{"compound": "rhombohedral CsCrTe₂", "space_group": "#160", "method": "PBEsol+SOC", "net spin moment [μ_B/atom]": 0.75}
{"compound": "orthorhombic V₂Ir₅Mn", "space_group": "#38", "method": "r²SCAN", "remark": "doubtful", "net spin moment [μ_B/atom]": 0.31}
{"compound": "monoclinic Cs₂NiRhS₄", "space_group": "#13", "system": "uniaxial strain ε = -3% along [010]", "method": "r2SCAN+rVV10", "net spin moment [μ_B/atom]": 0.12}
{"compound": "MnCu2Zn", "space_group": "P4/mmm", "system": "-1% biaxial strain in the (001) plane", "method": "r²SCAN", "net spin moment [μ_B/atom]": 0.00}
{"compound": "monoclinic Ta₂CoMo₆", "space_group": "#12", "method": "r²SCAN", "net spin moment [μ_B/atom]": 0.25}
{"compound": "trigonal sodium thiochromite (NaCrS₂)", "space_group": "#164", "system": "keeping the NaRhS₂ lattice", "method": "WC", "net spin moment [μ_B/atom]": 0.75}
{"compound": "CaMn2P2", "space_group": "I4/mmm", "system": "+1% biaxial strain in the (001) plane", "method": "TM", "net spin moment [μ_B/atom]": 0.45}
{"compound": "NdPd2Sn2", "space_group": "I4/mmm", "method": "HSE", "remark": "doubtful: the cell isn't fully relaxed", "net spin moment [μ_B/atom]": 0.77}
{"compound": "BaFe2As4O14", "space_group": "C2/c", "method": "DD-r2SCANH", "remark": "not the ground state", "net spin moment [μ_B/atom]": 0.48}
{"compound": "tetragonal Mn₂Co₄SiGe", "space_group": "#123", "system": "(001) biaxial strain, ε = -1%", "method": "GGA-PBEsol", "net spin moment [μ_B/atom]": 1.25}
{"compound": "Mg5VO6", "space_group": "C2/m", "method": "LAK", "net spin moment [μ_B/atom]": 0.25}
{"compound": "trigonal Ta₂MoCo₈Ni", "space_group": "#156", "method": "SOGGA", "net spin moment [μ_B/atom]": 0.49}
{"compound": "monoclinic Co₃AlNi₄", "space_group": "#10", "system": "keeping the Co₃CuNi₄ lattice", "method": "HSE", "net spin moment [μ_B/atom]": 1.04}
{"compound": "hexagonal TiFe₆Ge₄Si₂", "space_group": "#191", "system": "uniaxial strain ε = -1.5% along [11̄00]", "method": "HSE", "net spin moment [μ_B/atom]": 0.00}
{"compound": "tetragonal Rb₃CrO₄", "space_group": "#121", "method": "MGGAC", "net spin moment [μ_B/atom]": 0.12}
{"compound": "triclinic copper(II) metavanadate (CuV₂O₆)", "space_group": "#2", "method": "PBEsol+SOC", "net spin moment [μ_B/atom]": 0.11}